Computed values

According to r2SCAN+rVV10 with HSE06 band edges, tetragonal RuO2 (100)/orthorhombic CaTiO3 (100), coincidence cell 2 (remark: this method failed a lab check: a barrier's change between two metals on one substrate) has an electron injection barrier of 1.14 eV and a hole injection barrier of 2.79 eV. According to r2SCAN+rVV10 with HSE06 band edges, cubic Ag (110)/rhombohedral NaScO2 (10-14), coincidence cell 2 (remark: this method failed a lab check: a barrier's change between two metals on one substrate) has an electron injection barrier of 2.54 eV and a hole injection barrier of 3.25 eV. At the r2SCAN+rVV10 with HSE06 band edges level, hexagonal Zr (10-10)/rhombohedral GaGeTe (0001) (remark: this method failed a lab check: a barrier's change between two metals on one substrate) shows an electron injection barrier of 0.764 eV and a hole injection barrier of 0.0395 eV. According to r2SCAN+rVV10 with HSE06 band edges, cubic TbMg (110)/cubic CdSe (110) (remark: this method failed a lab check: a barrier's change between two metals on one substrate; 4f levels left out) has an electron injection barrier of -0.361 eV and a hole injection barrier of 1.75 eV. According to r2SCAN+rVV10 with HSE06 band edges, P6/mmm YSi2(11-20) on Pm-3m Ca3BiN(100), fit 3 (remark: this method failed a lab check: a barrier's change between two metals on one substrate) has an electron injection barrier of 0.627 eV. At the r2SCAN+rVV10 with HSE06 band edges level, cubic Cu (110)/cubic SrO (100), coincidence cell 2 (remark: this method failed a lab check: a barrier's change between two metals on one substrate) shows an electron injection barrier of 1.45 eV and a hole injection barrier of 3.32 eV. According to r2SCAN+rVV10 with HSE06 band edges, Fm-3m ZrN(100) on I41/amd HfSiO4(101), fit 2 (remark: this method failed a lab check: a barrier's change between two metals on one substrate) has an electron injection barrier of 2.64 eV and a hole injection barrier of 4.65 eV. According to r2SCAN+rVV10 with HSE06 band edges, single-layer WSi2N4/Mg (0001) (remark: this method failed a lab check: a barrier's change between two contacts, against spectra) has an electron injection barrier of 0.737 eV and a hole injection barrier of 1.96 eV.